Formula; Symmetry; Method; Median photon energy hν for optical transitions [eV]
1T-SnSe2; P-3m1; r2SCAN+D3(BJ); 4.515
trigonal KBiS2 (potassium bismuth disulfide); P-3m1, #164; HSE06+BSE; 3.646
tetragonal RbCs2OCl; P4/mbm, #127; RS-DDH; 12.52